First-principles data

[r²SCAN+U] Rb2Os2Mo6O27 in P-1, triclinic, element: O: main component Vzz of the oxygen EFG tensor = 4.92 10²¹ V/m², O quadrupolar asymmetry parameter ηQ = 0.10, CQ(¹⁷O) = 3.05 MHz, ¹⁷O NQR frequency of the ±3/2 ↔ ±5/2 transition = 0.91 MHz